harmonic transition-state theory on RPBE//rev-vdW-DF2 gives the reaction Al(CH3CH(CH2)CH3)(hfac)* → Al(CH3CH(CH2)CH3)* + hfac* on Al-terminated θ-CuAl2(001) (hfac: hexafluoroacetylacetonate) (remark: the barrier may be too low, as DFT didn't follow the whole path) a base-10 logarithm of the forward reaction rate constant in s⁻¹ at 200 °C of 1.4, a base-10 logarithm of the forward reaction rate constant in s⁻¹ at 300 °C of 3.6 and a base-10 logarithm of the forward reaction rate constant in s⁻¹ at 400 °C of 5.1.